Computed values

Q: What does HSE06 give for F-decorated O vacancy near the interface of amorphous SiO2 on amorphous InGaZnO4 (2.2 Å deep in a-InGaZnO4, measured from interface 2) (remark: one site in one model; the defect moves or rebonds away from this site; an unsure charge correction; a lower structure may be missing; not checked against measurements)?
A: The F binding energy relative to interstitial F 5.1 Å into a-InGaZnO4, positive if bound, E_F at the VBM of a-InGaZnO4 is 1.43 eV and the E_b (positive if bound) vs. interstitial F 5.1 Å into amorphous InGaZnO4, E_F at mid-gap of amorphous InGaZnO4 is 1.43 eV.